Calculated properties

## Ni2GdO4 (C2/c, monoclinic)
r2SCAN+U results
bulk modulus: 165 GPa

## Pt3PdLa2P4 (P-4m2, tetragonal)
r2SCAN results
bulk modulus: 148 GPa

## IrSr2BaO5 (Immm, orthorhombic)
r2SCAN results
bulk modulus: 123 GPa

## Ta5Mo4Ni (P4/mmm)
r2SCAN results
bulk modulus: 233 GPa

## RuAl3 (Cmcm)
r2SCAN results
bulk modulus: 138 GPa

## Na6HF5 (C2/m, monoclinic)
r2SCAN results
bulk modulus: 48 GPa

## ZnPtLa (P-62m, hexagonal)
r2SCAN results
bulk modulus: 90 GPa

## Al5ZnSc2 (Pbam, orthorhombic)
r2SCAN results
bulk modulus: 93 GPa

## Co4ZrHf (F-43m, cubic)
r2SCAN results
bulk modulus: 175 GPa

## RuTa5 (P4/mmm, tetragonal)
r2SCAN results
bulk modulus: 225 GPa

## GaCuSr2O3S (P4/nmm, tetragonal)
r2SCAN results
bulk modulus: 104 GPa

## Al4Cr3 (I4/mmm, tetragonal)
r2SCAN results
bulk modulus: 112 GPa

## InNiGd (P-62m, hexagonal)
r2SCAN results
bulk modulus: 90 GPa

## Ni8BaP4 (I4/m, tetragonal)
r2SCAN results
bulk modulus: 154 GPa

## Ga2In3Sr3 (Cmcm, orthorhombic)
r2SCAN results
bulk modulus: 39 GPa

## Ni3Cu4 (I4/mmm)
r2SCAN results
bulk modulus: 187 GPa